Simulation summary

Ba3Ho2O6 (space group I4/mmm), Ge on Ho's site / the study of a defect in HSE06 (with r²SCAN's lattice and size correction) (remark: 4f levels left out) / depth of the defect donor level from the conduction band edge (HSE06 hybrid functional) 1.00 eV / HSE06 defect acceptor level above the VBM 2.99 eV / deepest defect level from the nearest band edge (HSE06) 1.00 eV
Zr₂Zn(001) surface (space group No. 139) / DFT (r2SCAN) / work function 4.05 eV
Ag24Sb7NS32 (space group Cm), (110) surface / DFT (r2SCAN) / surface energy 0.18 J m⁻²
BaMg₂Ge₂ (space group No. 139) / DFT (r2SCAN) / mean E_vac for a set of vacancies 1.19 eV